DFT results

[DFT-PBE] orthorhombic Mo2C(010), film 12.1 angstroms in thickness: surface energy = 3.0 J/m2